Compound & System & Functional & Remark & Energy of the saddle point relative to the starting site, without zero-point energy [eV] \\
\hline
H migration at Ru(0001) (toward the bulk) & 15.7 H/nm² adlayer (9/cell), weakest-bound atom, subsurface ≤ 2.15 Å deep → 2.15–4.3 Å deep, most stable site of each range, rest on the surface & rev-vdW-DF2 & not checked against measurements; not the effective barrier, as the route passes a lower minimum that would trap the atom & 0.63 \\
inward diffusion of O at the Si-terminated TaSi2(10-12) surface & the most weakly bound atom of an adsorbed layer of 4.9 O atoms/nm² (5 per cell), with the others left on the surface, from its most stable site up to 2.15 Å deep to that 2.15 to 4.3 Å deep & BEEF-vdW on rescaled rev-vdW-DF2 geometries & not checked against measurements; not the effective barrier, as the route passes a lower minimum that would trap the atom & 2.46 \\